fluorinated wurtzite ZnO(10-10) with 11.9 F per nm², surface O atom (bonded to 3 Zn; 2.8 Å below the adsorbate-free surface's top heavy atom; one of 2 alike) beside reacted SiHCl3 (split into Cl2HSi (on O) and Cl (on Zn)), coverage 0.75 per nm² by r²SCAN+rVV10 (remark: the surface is metastable, as it has a lower form; other products may be lower) -> O-Zn bond length (min) 1.87 Å, maximum O–Zn bond length 1.89 Å